{"formula": "Hf3TiSe6Te2", "sg": "P2/m", "case": "neutral Se vacancy (next to 2 Hf and 1 Ti), 24-atom cell, from the pure elements", "xc": "rVV10", "E_form [eV]": 3.32}
{"formula": "tetragonal SrZnSb2", "sg": "I4/mmm, #139", "xc": "PET-OMat-S (machine-learned potential)", "frequency of the lowest Γ-point optical mode (negative values denote imaginary frequencies) [cm-1]": -85.16}
{"formula": "monoclinic YNbO4", "sg": "P2/c, #13", "case": "neutral point defect Nb_{i}, supercell size: 24 atoms, reference: pure elements", "xc": "LDA", "remark": "doubtful: it includes the strain energy of another functional's geometry", "E_form [eV]": 2.05}
{"formula": "tetragonal TiW2", "sg": "I4/mmm, #139", "case": "(110) surface plane, 11.1 Å thin film", "xc": "rev-vdW-DF2", "vacuum work function [eV]": 4.97}